Simulation summary

## WReO6, freestanding sheet
r2SCAN results
remark: doubtful
work function φ: 5.63 eV

## NbSeTe, freestanding sheet
HSE03 results
remark: doubtful: this k-mesh is coarse for a metal
work function φ: 4.73 eV

## WVS4, freestanding sheet, keeping the WMoS4 lattice
PBE results
work function φ: 5.84 eV

## VSn2S6, freestanding sheet
PBE results
remark: doubtful
work function φ: 5.86 eV

## HfTi2Se6, freestanding sheet, uniaxially strained in-plane by +2.4%, normal to a shortest lattice vector
TPSS results
work function φ: 5.25 eV

## GeSb2S4, freestanding sheet
vdW-DF2 results
remark: doubtful
work function φ: 6.59 eV

## Sn2Cd2S3Te, sheet, on the lattice of Sn2Ge2S3Te
LDA results
remark: doubtful
work function φ: 4.68 eV

## CrMoO6, sheet
LDA results
remark: doubtful
work function φ: 8.41 eV

## TaSe2, freestanding sheet, keeping the TaS2 lattice
PBE results
work function φ: 4.59 eV

## Fe2STe, sheet, +2.4% uniaxial strain in its plane, at right angles to a shortest lattice vector
PBEsol results
remark: doubtful
work function φ: 4.36 eV

## TaMoSeTe3, freestanding sheet
MS2 results
remark: doubtful
work function φ: 5.11 eV

## TaSTe, sheet, +1% biaxial strain in its plane
PBEsol results
remark: doubtful
work function φ: 4.20 eV

## ZrSnSe4, freestanding sheet, keeping the TiSnSe4 lattice
PBE+SOC results
work function φ: 5.84 eV

## Hf3Se5Te, freestanding sheet, in-plane strain: -2.4%, biaxial
PW91 results
remark: doubtful
work function φ: 5.03 eV

## VSSe, freestanding sheet, keeping the MoSSe lattice
PBEsol results
remark: doubtful
work function φ: 5.48 eV

## HfVS4, freestanding sheet, uniaxially strained in-plane by +1.6%, normal to a shortest lattice vector
r2SCAN+rVV10 results
work function φ: 6.25 eV

## Zn2In2S5, freestanding sheet, in-plane strain: +3%, biaxial
PBE results
remark: doubtful
work function φ: 4.14 eV

## YCI, freestanding sheet, in-plane strain: +1.2%, biaxial
LDA results
work function φ: 4.66 eV

## VSnSe4, freestanding sheet, -1% uniaxial strain along the shortest lattice vector
PBE results
work function φ: 5.34 eV

## CuSn3O4, freestanding sheet, uniaxially strained in-plane by +6%, normal to a shortest lattice vector
PBEsol results
remark: doubtful
work function φ: 4.93 eV

## NbSTe, freestanding sheet
r2SCAN results
remark: doubtful
work function φ: 5.08 eV

## Ga2SeTe2, freestanding sheet
PBEsol results
remark: doubtful
work function φ: 5.04 eV

## PbIn2Te4, freestanding sheet
PBE results
work function φ: 5.27 eV

## Re2VS4Se2, sheet
r2SCAN results
remark: doubtful
work function φ: 4.13 eV